{"formula": "interstitial oxygen impurity at the 61.9° asymmetrical (1 -5 5)/(-7 -1 1) boundary (Σ = 17) in CoSi2 (fluorite structure)", "case": "MLIP stability rank 3/77 (rank 1 most stable), solute coverage 0.99 atoms/nm²", "xc": "DFT (r2SCAN)", "remark": "may depend on the cell's size", "shortest O-Si distance [Å]": 1.73, "Voronoi volume of the O solute [Å³]": 12.0}
{"formula": "RuSi", "sg": "Pm-3m", "case": "O trapped at a vacancy of Ru, O next to 2 Si and 1 Ru", "xc": "DFT (r2SCAN)", "shortest O-Si distance [Å]": 1.76, "shortest O-Ru distance [Å]": 2.14, "distance of O from the nearest ideal Ru site (a vacated one) [Å]": 1.12}